First-principles data

| formula | system | functional | remark | Zn 2p XPS binding energy shift vs. the mean over Zn atoms in the defect-free film [eV] |
|---|---|---|---|---|
| melt-quenched amorphous InGaZnO4 (quench rate 3 K/ps) | Zn atom (neighbours O at 1.95, 1.99, 2.03 and 2.04 Å; nearest metal Zn at 2.95 Å; 2.43 Å from the defect) at interstitial H (charge +1; as a hydroxyl; nearest metals Ga at 2.3 Å, Zn at 2.4 Å, Zn at 2.5 Å, Ga at 2.6 Å and Zn at 3.2 Å) | HSE06 ΔSCF on r2SCAN geometries | not checked against measurements; a learned potential made the glass; without the cell's charged background, about 0.2 eV higher per unit of positive charge | 0.48 |